| Formula | Symmetry | System | Functional | Average distance between the defect Mg atom and 4 neighboring C atoms [Å] |
|---|---|---|---|---|
| 4H-SiC | P63mc | Mg on Si's site next to Ti on Si's site, 4H polytype, charge -2, C1 symmetry | HSE06 at r²SCAN's lattice | 2.085 |